Pb7SnSe3Te5 (P1), neutral Se-on-Pb antisite (site 5 of 7), 32-atom cell, from the pure elements by LDA (remark: doubtful: it includes the strain energy of another functional's geometry) => defect formation enthalpy ΔHf 2.0 eV
CuB₂C₈N₈ (copper(II) tetracyanidoborate), neutral vacant C site (site 1 of 3) in a sheet, 19-atom cell, from the pure elements by LDA (remark: doubtful: it includes the strain energy of another functional's geometry) => defect formation enthalpy ΔHf 2.2 eV
rhombohedral Al₂Pt₄LaMg (#166), neutral Pt self-interstitial, 32-atom cell, from the pure elements by optB88-vdW (remark: doubtful: it includes the strain energy of another functional's geometry) => defect formation enthalpy ΔHf 0.7 eV
monoclinic In₂CuS₂Se₂ (#5), neutral vacant S site, 35-atom cell, from the pure elements by r²SCAN+D3(BJ)-ATM (remark: doubtful: it includes the strain energy of another functional's geometry) => defect formation enthalpy ΔHf 1.3 eV